First-principles data

N (P42/mnm, tetragonal); HSE06+D3 (remark: doubtful: two programs disagree under rev-vdW-DF2); lattice constant a 3.981 Å; lattice constant c 5.306 Å
Cl1 Cs1 H1 O1 Rb1 (P1, triclinic); r2SCAN; lattice constant a 4.482 Å; lattice constant b 4.488 Å; lattice constant c 6.968 Å; density 3.284 g/cm³; mean distance to the nearest neighbour 2.105 Å
Ag7 Co1 (Fmmm, orthorhombic); r2SCAN; lattice constant a 5.776 Å; lattice constant b 5.778 Å; lattice constant c 16.03 Å; density 10.10 g/cm³; mean distance to the nearest neighbour 2.836 Å
CoPt8 (I4/mmm), -0.75% biaxial strain in the (001) plane; r2SCAN; lattice constant a 8.244 Å; lattice constant c 3.935 Å; density 20.11 g/cm³; mean distance to the nearest neighbour 2.698 Å; shortest distance from Pt to its first shell of neighbours 2.683 Å; longest distance from Pt to its first shell of neighbours 2.831 Å
InGa5Sb6 (P3m1); r2SCAN; lattice constant a 4.369 Å; lattice constant c 21.68 Å; density 5.530 g/cm³; mean distance to the nearest neighbour 2.675 Å
Li1 Sc1 Se2 (R-3m, rhombohedral); r2SCAN; lattice constant a 3.858 Å; lattice constant c 19.16 Å; density 4.233 g/cm³; mean distance to the nearest neighbour 2.727 Å
cristobalite-type PNO (I212121, orthorhombic), (010) biaxial strain, ε = -3%; r2SCAN; lattice constant a 4.308 Å; lattice constant b 4.781 Å; lattice constant c 6.805 Å; density 2.890 g/cm³; mean distance to the nearest neighbour 1.567 Å; shortest distance from N to its first shell of neighbours 1.559 Å
SrPbCu2As2 (P-3m1); r2SCAN; lattice constant a 4.194 Å; lattice constant c 8.611 Å; density 7.237 g/cm³; mean distance to the nearest neighbour 2.679 Å